First-principles data

monoclinic Al₄NPSb₂ in Pm (cell parameters taken from Al₄NPAs₂) was studied in DFT (r2SCAN), where its mean distance to the nearest neighbour equals 2.139 Å and its mean distance from the Sb site to its 4 nearest neighbours equals 2.546 Å. Within rVV10, PCl2Br in P1 (on the lattice of AsCl2Br) is found to have a mean distance to the nearest neighbour of 2.154 Å and a mean distance from the P site to its 3 nearest neighbours of 2.170 Å. trigonal Hf₃NbBi₂P₂ in P3m1 (cell parameters taken from Hf₃ZrBi₂P₂) was studied in DFT (r2SCAN), where its mean distance to the nearest neighbour equals 2.673 Å and its mean distance from the Nb site to its 3 nearest neighbours equals 2.517 Å. Within DFT (r2SCAN), Hf2CS in R-3m (on the lattice of Hf2CSe) is found to have a mean distance to the nearest neighbour of 2.433 Å and a mean distance from the S site to its 6 nearest neighbours of 2.775 Å. Within DFT (r2SCAN), tetragonal Co₄Ga₃Ge in P4/mmm (+1% strain along the [110] axis, no transverse cell relaxation) is found to have a mean distance to the nearest neighbour of 2.459 Å, a shortest distance from Ga to its first shell of neighbours of 2.463 Å and a longest distance from Ga to its first shell of neighbours of 2.540 Å. Within DFT (r2SCAN), tetragonal InAl₂P₂As in I4̄m2 (-3.6% strain along the [110] axis, no transverse cell relaxation) is found to have a mean distance to the nearest neighbour of 2.395 Å, a shortest distance from Al to its first shell of neighbours of 2.359 Å and a longest distance from Al to its first shell of neighbours of 2.427 Å. orthorhombic Al₅Sn in Cmmm (cell parameters taken from Al₅Ge) was studied in DFT (r2SCAN), where its mean distance to the nearest neighbour equals 2.739 Å and its mean distance from the Sn site to its 12 nearest neighbours equals 2.888 Å. orthorhombic ZrMo₂O₈ (+1.6% biaxial (001) strain at constant perpendicular cell length) was studied in DFT (r2SCAN), where its mean distance to the nearest neighbour equals 1.784 Å, its shortest distance from O to its first shell of neighbours equals 1.689 Å and its longest distance from O to its first shell of neighbours equals 2.060 Å. Within hybrid DFT (HSE06), orthorhombic BeCdSeTe in Pmm2 (+1.5% biaxial (100) strain at constant perpendicular cell length) is found to have a mean distance to the nearest neighbour of 2.465 Å, a shortest distance from Te to its first shell of neighbours of 2.491 Å and a longest distance from Te to its first shell of neighbours of 2.491 Å. ScNiGe in Pnma (on the lattice of TiNiGe) was studied in DFT (r2SCAN), where its mean distance to the nearest neighbour equals 2.402 Å and its mean distance from the Sc site to its 11 nearest neighbours equals 2.762 Å. RbAu in P-6m2 (on the lattice of CsAu) was studied in hybrid DFT (HSE06), where its mean distance to the nearest neighbour equals 3.711 Å and its mean distance from the Rb site to its 6 nearest neighbours equals 3.711 Å. orthorhombic Al₃InSi₂O₁₀ in Pnn2 (cell parameters taken from Al₃GaSi₂O₁₀) was studied in DFT (r2SCAN), where its mean distance to the nearest neighbour equals 1.700 Å and its mean distance from the In site to its 6 nearest neighbours equals 2.082 Å. Ga3AlPAs3 in Pmm2 (+1.5% uniaxial strain along [010], other dimensions held) was studied in DFT (r2SCAN), where its mean distance to the nearest neighbour equals 2.434 Å, its shortest distance from As to its first shell of neighbours equals 2.452 Å and its longest distance from As to its first shell of neighbours equals 2.464 Å. rhombohedral In₆WO₁₂ in R3̄ (+3% biaxial (0001) strain at constant perpendicular cell length) was studied in DFT (r2SCAN), where its mean distance to the nearest neighbour equals 2.058 Å, its shortest distance from W to its first shell of neighbours equals 1.942 Å and its longest distance from W to its first shell of neighbours equals 1.942 Å. CuAl4Si in R-3m (on the lattice of PtAl4Si) was studied in DFT (r2SCAN), where its mean distance to the nearest neighbour equals 2.503 Å and its mean distance from the Cu site to its 8 nearest neighbours equals 2.515 Å. Within DFT (PBEsol), Ge5SSe2Te2 in R3m (remark: doubtful) is found to have a mean distance to the nearest neighbour of 2.793 Å, a lattice constant c of 48.80 Å and a mean distance from the Ge site to its 6 nearest neighbours of 2.830 Å. Within DFT (r2SCAN), tetragonal AuBr in I4₁/amd (remark: doubtful) is found to have a mean distance to the nearest neighbour of 2.424 Å and a mean distance from the Br site to its 2 nearest neighbours of 2.424 Å. Within r²SCAN+D3(BJ), monoclinic TiPt₂S₃Se₃ in Cm (cell parameters taken from HfPt₂S₃Se₃) is found to have a mean distance to the nearest neighbour of 2.425 Å and a mean distance from the Ti site to its 6 nearest neighbours of 2.530 Å. tetragonal AgGa₃As₂Te₂ in P4̄m2 (cell parameters taken from AgAl₃As₂Te₂) was studied in DFT (r2SCAN), where its mean distance to the nearest neighbour equals 2.555 Å and its mean distance from the Ga site to its 4 nearest neighbours equals 2.533 Å. Within DFT (r2SCAN), monoclinic RuPSe in P2₁/c (+2.25% biaxial (001) strain at constant perpendicular cell length) is found to have a mean distance to the nearest neighbour of 2.423 Å, a shortest distance from P to its first shell of neighbours of 2.413 Å and a longest distance from P to its first shell of neighbours of 2.448 Å. Within DFT (r2SCAN), orthorhombic MgCdCu₄O₆ in Pmm2 (remark: doubtful: two programs disagree under PBEsol) is found to have a mean distance to the nearest neighbour of 1.936 Å. Within hybrid DFT (HSE06), monoclinic BaSrBi₂O₂Te₃ in Cm (cell parameters taken from BaSrBi₂O₂Se₃) is found to have a mean distance to the nearest neighbour of 2.482 Å and a mean distance from the Te site to its first shell of neighbours of 3.216 Å. MoPtAl2 in P4/mmm (on the lattice of MoCuAl2) was studied in DFT (r2SCAN), where its mean distance to the nearest neighbour equals 2.655 Å and its mean distance from the Pt site to its 12 nearest neighbours equals 2.712 Å. stannite-type Cu₂CdSnTe₄ (+2.25% strain along the [100] axis, no transverse cell relaxation) was studied in DFT (r2SCAN), where its mean distance to the nearest neighbour equals 2.665 Å, its shortest distance from Cu to its first shell of neighbours equals 2.606 Å and its longest distance from Cu to its first shell of neighbours equals 2.608 Å. orthorhombic ZrRu₃O₈ in Immm (cell parameters taken from TiRu₃O₈) was studied in DFT (r2SCAN), where its mean distance to the nearest neighbour equals 1.927 Å and its mean distance from the Zr site to its 6 nearest neighbours equals 2.045 Å. B2 ZnMn (cell parameters taken from TaMn) was studied in DFT (r2SCAN), where its mean distance to the nearest neighbour equals 2.637 Å and its mean distance from the Zn site to its 8 nearest neighbours equals 2.637 Å. Within DFT (r2SCAN), Y2GaTe in R-3m (on the lattice of La2GaTe) is found to have a mean distance to the nearest neighbour of 3.166 Å and a mean distance from the Y site to its 6 nearest neighbours of 3.218 Å. K2Sr2AsP in P-4m2 (on the lattice of K2Ba2AsP) was studied in DFT (r2SCAN), where its mean distance to the nearest neighbour equals 3.330 Å and its mean distance from the Sr site to its 10 nearest neighbours equals 3.654 Å. Within DFT (PBEsol), InGa3S4 in Pm (remark: doubtful) is found to have a mean distance to the nearest neighbour of 2.355 Å, a lattice constant a of 4.544 Å, a lattice constant c of 9.867 Å and a mean distance from Ga to its 4 nearest neighbours of 2.393 Å. Within DFT (r2SCAN), orthorhombic Ca₂Co₄B₄ON in Cmmm (+2.4% strain along the [100] axis, no transverse cell relaxation) is found to have a mean distance to the nearest neighbour of 1.836 Å, a shortest distance from O to its first shell of neighbours of 1.572 Å and a longest distance from O to its first shell of neighbours of 1.572 Å. Within DFT (PBEsol), monoclinic Fe₂Mn₃Ni in C2/m (cell parameters taken from Fe₂Pd₃Ni) is found to have a mean distance to the nearest neighbour of 2.572 Å and a mean distance from the Mn site to its 12 nearest neighbours of 2.643 Å. Within DFT (r2SCAN), orthorhombic Y₂WN₄ in Fddd (cell parameters taken from La₂WN₄) is found to have a mean distance to the nearest neighbour of 2.060 Å and a mean distance from the Y site to its 6 nearest neighbours of 2.550 Å.